{"compound": "alpha-gallium mononitride", "system": "Os_Ga, charge +3, spin 1, about C3v symmetry, nucleus: Ga with 4 N at 1.91 to 2.09 Å, 3.24 Å from the atom with the most spin, mean of 3 alike", "method": "PBEsol on HSE06 geometries", "remark": "the isotropic part lacks core polarization", "⁶⁹Ga isotropic hyperfine coupling [MHz]": 30.8, "Ga-69 dipolar hyperfine constant A_dip (A∥ = A_iso + 2A_dip) [MHz]": 4.39}
{"compound": "beta-gallium sesquioxide", "system": "S_O–Vac_Ga pair, charge 0, spin 1/2, on the Ga site with 4 O at a mean 1.84 Å and the O site with 3 Ga at a mean 1.87 Å, about C1 symmetry, nucleus: Ga with 3 O at 1.83 to 1.87 Å and 1 S at 2.30 Å, 2.3 Å from the atom with the most spin", "method": "PBEsol on HSE06 geometries", "remark": "a lower, rearranged state exists; the isotropic part lacks core polarization", "⁶⁹Ga isotropic hyperfine coupling [MHz]": -58.7, "Ga-69 dipolar hyperfine constant A_dip (A∥ = A_iso + 2A_dip) [MHz]": 3.28}
{"compound": "zinc-blende GaP", "space_group": "F-43m", "system": "P on Ga's site, charge +1, spin 1/2, about C3v symmetry, nucleus: Ga with 4 P at 2.35 to 2.43 Å, 4.57 Å from the atom with the most spin, mean of 6 alike", "method": "r²SCAN on HSE06 geometries", "remark": "the isotropic part lacks core polarization; in a test radical the isotropic part was over 25% off the all-electron value", "⁶⁹Ga isotropic hyperfine coupling [MHz]": -4.79, "Ga-69 dipolar hyperfine constant A_dip (A∥ = A_iso + 2A_dip) [MHz]": -0.62}